Calculated properties

monoclinic hafnium oxide, point defect N_O, threefold O site, charge +4, 1 unpaired electron, N relaxed off the site, like an interstitial beside a vacancy, no free-carrier scattering, 1e20 defects/cm³ | r2SCAN + T-matrix and Boltzmann transport (remark: this method missed its lab check on dopants that give free carriers; leaves out scattering by the defect's spin or reorientation; the host's anharmonic force constants fit less well than usual) | average inverse relaxation time for phonon-defect scattering at 1.5 THz (mass term only): 0.00015 ns⁻¹ | average inverse relaxation time for phonon-defect scattering at 2 THz (mass term only): 0.00045 ns⁻¹ | average inverse relaxation time for phonon-defect scattering at 3 THz (mass term only): 0.0024 ns⁻¹ | average inverse relaxation time for phonon-defect scattering at 4 THz (mass term only): 0.016 ns⁻¹ | average inverse relaxation time for phonon-defect scattering at 6 THz (mass term only): 0.28 ns⁻¹ | average inverse relaxation time for phonon-defect scattering at 8 THz (mass term only): 5.3 ns⁻¹
reaction Ru(acac)2(CO)2* → Ru(CH3C(O)CHC(CH2)O)(acac)(CO)2* + H* on Ru(10-11), acac: acetylacetonate | rev-vdW-DF2 (remark: this method puts whole depositions too far uphill) | reaction energy E_rxn, non-interacting separate adsorbates: -0.89 eV
Cl-covered Ta(110) at a coverage of 3.3 Cl atoms/nm², starting from the clean surface, reaction Cl(g) → Cl(surface), 0.92 nm² cell | r2SCAN+rVV10 (remark: this method missed its lab check) | ΔE_r averaged over coverage from 0 to this value: -5.11 eV
water-induced Si–O bond scission in aqueous Si(OH)F2-OSiH3 (a molecular model of SiO2), 6 further explicit waters, in pure water, associative path | PBE0-D3(BJ)/SMD//B3LYP-D4 (remark: this method missed its lab check; the change with temperature is unreliable) | log10 of the reaction rate per bond in 1/s from the Eyring equation for pure water at 80 °C: 6.7 | log10 of the reaction rate per bond in 1/s from the Eyring equation for pure water at 160 °C: 6.1
MgO (space group Fm-3m), Ag on Mg's site, charge +2, spin 1/2, about D4h symmetry, nucleus: O with 1 Ag at 2.02 Å and 5 Mg at 2.15 to 2.27 Å, 2.02 Å from the atom with the most spin, mean of 4 alike | DD-PBE0 on HSE06 geometries | isotropic part of the ¹⁷O hyperfine tensor: -9.61 MHz | anisotropic ¹⁷O hyperfine coupling constant b (A∥ = a + 2b): -7.27 MHz | C_Q(¹⁷O): -8.86 MHz | atomic spin population (Voronoi partitioning): 0.037 electrons
reaction [Au(C3H3O4)(OH)(H2O)2]⁺ + C3H2O4²⁻ ⇌ [Au(C3H2O4)2]⁻ + 3 H2O in aqueous solution, ligand, in any protonation state: malonate | r2SCAN-D4/SMD//B3LYP-D4 with no outer waters (remark: the same calculation in ωB97M-V/SMD missed its lab check; the method's mean absolute error on like measurements is 10.1 log units) | log10 of the association constant at 25 °C: 31.5
gaseous MoCl4(OMe), name: tetrachloro(methoxo)molybdenum | CCSD(T)//ωB97X-D3(BJ) (remark: not checked against measurements; a large triples correction) | vertical ionization potential: 8.81 eV
pristine W(110) slab, band of the C-O stretch of O bonded to C and two W (the lower in wavenumber of 2 such; one mode per cell) at the reacting site after the step Mo(CO)6 → Mo(CO)5* + CO*, 1.1 nm² cell | PBEsol (remark: such values missed their lab check in r2SCAN+rVV10; the product may have lower forms) | harmonic vibrational frequency: 998 cm^-1
gaseous C2H3Cl, name: chloroethylene | binary-encounter-Bethe (BEB) theory on G0W0 levels//ωB97X-D3(BJ) (remark: this method missed its lab check) | maximum total electron ionization cross section σ_max: 8.47 Å²
RuHCl3* → RuCl3* + H* on Al/Ru-terminated RuAl(110) | r2SCAN+rVV10//rev-vdW-DF2 (remark: the same calculation in rev-vdW-DF2 missed its lab check; the slab's lower magnetic state isn't used) | forward activation barrier from the adsorbed reactant: 0.16 eV
h-boron nitride (space group #194), Si_B–O_N complex, at the measured lattice, charge -1, spin 1/2, about C1 symmetry, nucleus: Si with 2 N at 1.76 to 1.78 Å, part of the defect and with the most spin | DD-PBE0 on HSE06 geometries (remark: this charge is never the stable one; the isotropic part lacks core polarization) | ²⁹Si isotropic hyperfine coupling constant: -217 MHz | anisotropic part b of the silicon-29 hyperfine interaction (where A∥ = a + 2b): -68.5 MHz
reaction H2* → 2 H* on Si-terminated C54-TiSi2(111) precovered with 17.6 H per nm², 1.36 nm² cell | harmonic transition-state theory on optB88-vdW//rev-vdW-DF2 (remark: the same calculation in rev-vdW-DF2 missed its lab check on clean surfaces' barriers; the layer has a lower arrangement that the search missed; the barrier may be too high, as the path starts above the reactants' lowest state; the surface itself rearranges; the layer rearranges into a higher form than its reference, and a lower one may exist; the search may have missed a lower arrangement of the layer; may include a further rebuilding of the surface; DFT didn't follow the whole path) | log₁₀ of the reaction probability per gas-surface collision at 300 °C, without blocking by the layer: -5.5
amorphous In-Ga-Zn oxide (In:Ga:Zn = 1:3:2), O atom (neighbours Ga at 1.84 Å (which has 4 O), Ga at 1.86 Å (5 O), In at 2.22 Å (6 O)), defect-free, quenched sample 8, 1 eV broadening, energy scale calibrated to ZnO's measured peak | r2SCAN with half a core hole (remark: such values missed their lab check; a learned potential made the glass) | onset energy of the oxygen K-edge NEXAFS spectrum at the 0.25 Mb level: 532.52 eV | O K-edge absorption centroid position in the 528–548 eV window: 539.22 eV | oxygen K-edge absorption peak energy (1st of 4 peaks): 534.5 eV | position of the 2nd of 4 oxygen K-edge absorption peaks: 536.5 eV | O K-edge XANES peak position (peak 3 of 4): 539.4 eV | oxygen K-edge absorption peak energy (4th of 4 peaks): 543.8 eV
MgCl2(10-14), ligand transfer Cl* + Hacnac → acnac* + HCl (acnac = 4-iminopent-2-en-2-olate), which hands acnac to a top Mg atom (originally bonded to 5 Cl), 1.56 nm² cell | transition-state theory on r2SCAN+rVV10 (remark: this method missed its lab check on barriers; the products lie above the transition state) | log10 k_ads→TS (s⁻¹) at 150 °C, adsorbed state as reactant: -5.9 | log10 k_ads→TS (s⁻¹) at 250 °C, adsorbed state as reactant: -2.2 | log10 k_ads→TS (s⁻¹) at 350 °C, adsorbed state as reactant: 0.3
reaction ZrCp2* + H* → Zr(Cp)* + CpH* on Al-terminated D023-ZrAl3(110) | harmonic transition-state theory on rev-vdW-DF2 (remark: this method missed its lab check on barriers; the path may rise further; only an estimate, as no saddle converged) | log10 of the forward rate constant in s⁻¹ at 200 °C, per site at unit coverages: -1.5 | log10 of the forward rate constant in s⁻¹ at 300 °C, per site at unit coverages: 1.0 | log10 of the forward rate constant in s⁻¹ at 400 °C, per site at unit coverages: 2.7 | log₁₀(k_−1/s⁻¹), reverse step, per site with θ = 1 for each reacting adsorbate, T = 300 °C: 0.3
SiC (space group P63mc), Nb on Si's site at the Si core of the basal 30° Shockley partial, 4H polytype, Burgers vector 1/3⟨1-100⟩, line along ⟨11-20⟩, glide plane (0001), core structure: glide set, with its core atoms paired along the line, one defect per 12.3 Å of line | HSE06 on r2SCAN geometries (remark: the same calculation in r2SCAN missed its lab check in Si) | binding energy to the dislocation in charge state +1 (positive = attractive): 0.75 eV | binding energy to the dislocation in charge state 0 (positive = attractive): 1.12 eV | binding energy to the dislocation in charge state -1 (positive = attractive): 1.11 eV
Ta2AlC (space group #194), bound B–vacancy pair, with the vacancy on the C site,, B next to 6 Ta, including the vacancy's formation, B taken from α-rhombohedral B, removed C referred to the pure element | PBEsol on rescaled r2SCAN geometries (remark: not checked against measurements) | heat of solution without zero-point correction: 0.22 eV
(0001)-oriented α-quartz (SiO2) with surface fluorine at an areal density of 9.7 atoms/nm², etch step (*O)SiF3 + CF4(g) → *OCF3 + SiF4(g) (CF4 breaking the last Si-O back bond; once the site has reacted with 1 HF), 1.44 nm² cell | r2SCAN+rVV10 (remark: this method missed its lab check on barriers) | intrinsic activation barrier (referenced to the adsorbed reactants): 4.13 eV | ΔE‡ measured from the separated reactants: 3.91 eV | ΔE‡_rev (adsorbed products → TS): 4.04 eV | overall energy barrier (largest increase from any state to a subsequent one, including desorption): 4.13 eV
thermal ALD of Co on Co(0001) from Co(Me-amd)2, then (CH3)3CNH2, doses: 10 Pa for 2 s then 100 Pa for 10 s, with 5 s purges, Me-amd: N,N'-dimethylacetamidinate | a mean-field microkinetic model on rev-vdW-DF2 (worse than guessing on published processes) (remark: this model missed its lab check; the model has no sink for the precursor's carbon, so any that stays limits growth; saturation is unsure, as dense layers rebuild the surface; no growth of Co, with solid C favoured; that may be false, as this functional puts deposition too far uphill) | net growth per cycle (GPC) of Co at 100 °C: 0.00 atoms/nm² | net growth per cycle (GPC) of Co at 200 °C: 0.0071 atoms/nm² | net growth per cycle (GPC) of Co at 300 °C: 0.00 atoms/nm² | net growth per cycle (GPC) of Co at 400 °C: 0.00 atoms/nm²
corundum (alumina), Y_Al–Ge_Al complex, in its lowest form at each charge | DD-r2SCAN (remark: not checked against measurements) | relaxation volume for q = +1, E_F at the VBM: 13.6 Å³ | relaxation volume in charge state +1 with the Fermi level at the conduction band minimum: 21.6 Å³ | linear strain dependence of the formation energy under in-plane biaxial tension on (001), defect charge +1, Fermi level pinned at the valence band edge: -414 meV/% | ∂E_form/∂ε for [100] uniaxial loading with free lateral relaxation, tensile strain positive, charge +1, Fermi energy at the VBM: -146 meV/%
SnO2(110) (rutile, initially clean) + 3.1 HBr(ads) per nm², 1.29 nm² cell | r2SCAN+rVV10 (remark: from a provisional projection; sensitive to the slab's thickness) | mean Br-Sn ICOHP for added Br bonded to 1 Sn: -4.59 eV | average Br–Sn ICOBI of added Br atoms coordinated to 1 Sn: 0.69
zinc-blende gallium arsenide, V_As–C_As complex, charge -1, spin 1/2, about C1 symmetry, nucleus: As with 4 Ga at 2.44 to 2.49 Å, 2.49 Å from the atom with the most spin | r2SCAN on HSE06 geometries (remark: this charge is never the stable one) | C_Q(⁷⁵As): 24.2 MHz | atomic spin population (Voronoi partitioning): 0.056 electrons
wurtzite-type ZnO(10-10), clean surface, ligand transfer O* + SiF4 → O-SiF3* + F*, which hands F to a top Zn atom (originally bonded to 3 O), 1.34 nm² cell | ωB97M-V//r2SCAN+rVV10 (remark: not checked against measurements; a higher saddle may lie on the way; the saddle covers only a later part of the step) | ΔE‡ relative to the adsorbed state: 0.47 eV | energy of the TS referenced to the separated reactants: -1.52 eV
amorphous In-Ga-Zn oxide (In:Ga:Zn = 3:1:1), O atom (bonded to 2 In and 2 Zn; to 1 In and 2 Zn without the defect; 3.33 Å from the defect) at an O vacancy holding one H (charge -1; as H on metal; the missing O was bonded to 2 In and 2 Zn; nearest metals Zn at 1.7 Å, In at 1.9 Å, Zn at 2.2 Å, In at 2.4 Å and Zn at 3.3 Å) | r2SCAN (remark: such values missed their lab check; a learned potential made the glass; it may ionize in a larger cell; metals trap two of the electrons, and in HSE06 such forms are almost never as stable as charge +1) | NQCC C_Q for ¹⁷O: 3.72 MHz | η_Q: 0.17